Simulation summary

Cu8AuNi2 (space group C2/m, monoclinic) by r2SCAN+rVV10 => density of states within about 0.4 eV of the Fermi level 0.491 states/eV per atom
Ru2VMg (space group P4/mmm, tetragonal), (110) facet, 4.2-Å-thick slab by DFT-PBEsol => theoretical band gap 0.00 eV
CuBSTe (space group I2_12_12_1, orthorhombic) by DFT-r2SCAN => formation energy -0.11 eV/atom
Ga3RhSc4 (space group P4/mmm, tetragonal), (110) facet, 9.3-Å-thick slab by HSEsol => work function 3.97 eV
KLiBr2 (space group Cmcm), neutral Li vacancy, 32-atom cell by DFT-PBEsol (remark: doubtful) => net spin moment of the cell 0.500 μB, largest spin moment on one atom 0.088 μB
Ti2V2C3 (space group C2/m) by DFT-HSE06 => theoretical band gap 0.00 eV
ordered Si0.5Sn0.5 (space group I-4m2, tetragonal), Ge atom occupying a Sn lattice site (next to 4 Sn), 20% Ge-doped by DFT-r2SCAN => density of states within about 0.4 eV of the Fermi level 0.036 states/eV per atom
Mg5CaAs4 (space group P-3m1, trigonal) by DFT-PBEsol => hole mass (harmonic mean over directions) 0.201 m_e, shear modulus (Hill average) 30.73 GPa, Young's modulus (Hill average) 77.64 GPa, elastic constant C11 102.0 GPa, elastic constant C12 43.55 GPa